DFT results

DFT-PBEsol gives Sr<sub>2</sub>Ca<sub>2</sub>SbBiSe in I4mm, no. 107 an E<sub>form</sub> of -1.20 eV per atom. hybrid DFT (HSE06) gives CaFeTeO6 in P312 (spins 120° spiral) (remark: doubtful) an energy relative to the FM-initialized state of 0.937 meV per Fe atom. DFT (r2SCAN) predicts that Mo<sub>2</sub>WMn<sub>6</sub>Si<sub>3</sub> in C2/m, no. 12 has a cell parameter a of 8.183 Å, a b-axis length of 5.683 Å, a unit-cell parameter c of 6.400 Å, a crystal density of 9.192 g/cc, an average nearest-neighbour interatomic distance of 2.489 Å and an interaxial angle β in the conventional cell of 106.6 degrees. DFT-PBEsol gives α-yttrium disilicate in P-1, no. 2 (under uniaxial strain of +1% in the [001] direction) a low-frequency dielectric constant of 13.9. DFT (LDA) predicts that Nb<sub>2</sub>Co<sub>3</sub>Zn<sub>2</sub> in R-3m, no. 166 (ferromagnetically ordered) has a theoretical energy band gap of 0.00 eV. BEEF-vdW predicts that TaIr in Pnma, no. 62 has a density of states N(E) averaged over approximately E<sub>F</sub> ± 0.2 eV of 0.539 states/eV per atom. vdW-DF-cx gives BaVSSe<sub>2</sub> in Amm2, no. 38 (ferromagnetically ordered) a degree of spin polarisation around E<sub>F</sub> of 72.48 % and a max. atomic spin moment m<sub>s</sub> of 0.920 μB. DFT (r2SCAN) predicts that Mn<sub>2</sub>Ru<sub>5</sub>Co in P3m1, no. 156 has a net magnetic moment μ of 1.04 μ_B/atom. PET-OMat-S (machine-learned potential) predicts that AuNiPd2 in P3m1 has a bulk modulus K of 161 GPa. r2SCAN+rVV10 gives PtS<sub>2</sub>F<sub>2</sub> in C2/m, no. 12 (P = 3 GPa) a density of states N(E) averaged over approximately E<sub>F</sub> ± 0.2 eV of 0.409 states/eV per atom. BLYP predicts that NaInHfF<sub>6</sub> in P312, no. 149 (ε<sub>biax</sub> = +3% in the (10-10) plane) (remark: doubtful) has an electron effective mass m* of 0.75 m₀. PBEsol+U gives Zr<sub>2</sub>SiGeO<sub>8</sub> in I-4m2, no. 119 (remark: doubtful) an electron effective mass m* of 1.63 m₀. MACE-MPA-0 (machine-learned potential) predicts that Al<sub>4</sub>InP<sub>2</sub>Sb<sub>3</sub> in Imm2, no. 44 (under uniaxial strain of -0.75% in the [001] direction) has a volume per atom of 26.7 A^3/atom. evGW@r2SCAN gives Ba2SrZr2HfO9 in P-3m1 a theoretical energy band gap of 5.52 eV. PET-MAD-S 1.6 (machine-learned potential) gives ScRu<sub>2</sub>Sb<sub>2</sub> in I4/mmm, no. 139 an elastic constant C<sub>44</sub> of 13.57 GPa, a polycrystalline Poisson's ratio ν (Hill average) of 0.400, a v<sub>L</sub> (polycrystal) of 4.586 km s⁻¹, a transverse elastic wave velocity in the polycrystal of 1.876 km s⁻¹ and an elastic Debye temperature θ<sub>D</sub> of 231.0 K. DFT-PBEsol predicts that FeCuSbAsO<sub>6</sub> in R3, no. 146 has a cell parameter a of 5.385 Å, a unit-cell parameter c of 13.97 Å, a crystal density of 5.852 g/cc and an average nearest-neighbour interatomic distance of 1.895 Å.